Calculated properties

Task: estimate the DFT (r2SCAN) result for WAl6Sr4O16 in I-4.
Answer: net spin moment 0.00 μB/atom

Q: What does DFT (r2SCAN) give for TlBaKGe in F-43m?
A: The net spin moment is 0.00 μB/atom.